Calculated properties

* Cu3AuIn8 (space group Pm-3m, no. 221): r²SCAN (remark: doubtful) energy of mixing from AuIn2 and CuIn2 in the Fm-3m structure -1.604 meV/atom